[GGA-PBEsol] TiNbCo6 (space group Fm-3m), titanium-site vanadium, 1 in 4: D(E) averaged from about 0.4 eV below to about 0.4 eV above E_F = 1.197 states/eV per atom
[HSE06 hybrid DFT] Hf6ZrCN6 (space group R3m), neutral missing hafnium atom (v_Hf) (site 3 of 6), 42-atom cell: D(E) averaged from about 0.4 eV below to about 0.4 eV above E_F = 0.199 states/eV per atom
[HSE06 hybrid DFT] LaIr3Zn2 (space group P6/mmm), neutral missing iridium atom (v_Ir), 36-atom cell: D(E) averaged from about 0.4 eV below to about 0.4 eV above E_F = 0.460 states/eV per atom
[r2SCAN meta-GGA] SrCuGaN (space group P4/nmm), neutral missing strontium atom (v_Sr), 32-atom cell: D(E) averaged from about 0.4 eV below to about 0.4 eV above E_F = 0.225 states/eV per atom
[DFT-LDA] Sr3Ca4Zn (space group P4/mmm), neutral calcium-on-strontium antisite (Ca_Sr) (site 2 of 2), 32-atom cell: D(E) averaged from about 0.4 eV below to about 0.4 eV above E_F = 1.143 states/eV per atom
[HSE06 hybrid DFT] Hf9Zr13Ta2N24 (space group P31m), middle pair: D(E) averaged from about 0.4 eV below to about 0.4 eV above E_F = 0.224 states/eV per atom
[HSE06 hybrid DFT] Sc5Ge3 (space group P63/mcm), Sb substituting for Sc (8-fold site), 1 in 20: D(E) averaged from about 0.4 eV below to about 0.4 eV above E_F = 0.427 states/eV per atom
[BEEF-vdW] D03 Fe3Ga (space group Fm-3m), Ni substituting for Fe (next to 8 Fe), 1 in 24: D(E) averaged from about 0.4 eV below to about 0.4 eV above E_F = 1.003 states/eV per atom, spin polarisation of the electronic states near the Fermi level = -49.52 %, net magnetic moment of the simulation cell (spin only) = 49.94 μB, maximum site-projected spin moment = 2.427 μB
[GGA-PBEsol] PdIn (space group Pm-3m), Zn substituting for Pd, 1 in 16: D(E) averaged from about 0.4 eV below to about 0.4 eV above E_F = 0.335 states/eV per atom
[AM05] LaPtBN (space group P4/nmm): D(E) averaged from about 0.4 eV below to about 0.4 eV above E_F = 0.315 states/eV per atom
[r2SCAN meta-GGA] Sc3Rh4Ga (space group R-3m), rhodium-site platinum (Pt_Rh) (8-fold site), 1 in 16: D(E) averaged from about 0.4 eV below to about 0.4 eV above E_F = 0.388 states/eV per atom
[vdW-DF2] Ti3CoNi2 (space group Immm): D(E) averaged from about 0.4 eV below to about 0.4 eV above E_F = 1.038 states/eV per atom
[optB86b-vdW] MoB (space group C2/c), Ru substituting for Mo, 1 in 14: D(E) averaged from about 0.4 eV below to about 0.4 eV above E_F = 0.455 states/eV per atom
[DFT-LDA] Mo3SnS6Se2 (space group P3m1): D(E) averaged from about 0.4 eV below to about 0.4 eV above E_F = 0.089 states/eV per atom
[r2SCAN meta-GGA] Ag2SbF8 (space group C2/m): D(E) averaged from about 0.4 eV below to about 0.4 eV above E_F = 0.234 states/eV per atom
[DFT-LDA] Hf3MnIr2 (space group P4/mmm), neutral interstitial boron atom (B_i), 24-atom cell: D(E) averaged from about 0.4 eV below to about 0.4 eV above E_F = 0.584 states/eV per atom
[optB88-vdW] Mg3YCu8 (space group P1): D(E) averaged from about 0.4 eV below to about 0.4 eV above E_F = 0.452 states/eV per atom
[GGA-PBEsol] Hf2ZrC2N (space group P3m1), carbon-site boron (B_C) (next to 6 Hf), 25% B: D(E) averaged from about 0.4 eV below to about 0.4 eV above E_F = 0.240 states/eV per atom
[HSE06 hybrid DFT] Ti11SbAl4C8 (space group P-6m2), middle pair: D(E) averaged from about 0.4 eV below to about 0.4 eV above E_F = 0.269 states/eV per atom
[rVV10] InAlTe3 (space group R3m), Hg substituting for Al, 1 in 7 (remark: doubtful: the result may have an error that comes from the set-up or the analysis): D(E) averaged from about 0.4 eV below to about 0.4 eV above E_F = 0.366 states/eV per atom
[r2SCAN meta-GGA] Hf2Ni12Si7 (space group P-3): D(E) averaged from about 0.4 eV below to about 0.4 eV above E_F = 0.474 states/eV per atom
[r2SCAN meta-GGA] Pt7Cu (space group Fm-3m), copper-site silver (Ag_Cu), 1 in 4: D(E) averaged from about 0.4 eV below to about 0.4 eV above E_F = 1.114 states/eV per atom
[GGA-PBEsol] Mn2IrRh2PtAlGa (space group I212121): D(E) averaged from about 0.4 eV below to about 0.4 eV above E_F = 0.389 states/eV per atom, spin polarisation of the electronic states near the Fermi level = 37.91 %, maximum site-projected spin moment = 3.619 μB, E_mix (ref. Mn2IrRh2PtAl2 and Mn2IrRh2PtGa2, both P-4m2) = -0.769 meV/atom
[HSE06 hybrid DFT] Ir2ZnAl (space group P4/mmm): D(E) averaged from about 0.4 eV below to about 0.4 eV above E_F = 0.182 states/eV per atom